First-principles data

rhombohedral ordered InP₀.₂Sb₀.₈ (space group R3m), -1.5% biaxial strain in the (0001) plane
functional: PBEsol
lowest Γ-point phonon frequency excluding acoustic modes (imaginary reported as negative): 24.83 cm-1